Cd2BiSbO6 (R-3) by DFT-HSE06 -> frequency of the lowest Γ-point optical mode (negative values denote imaginary frequencies) 66.39 1/cm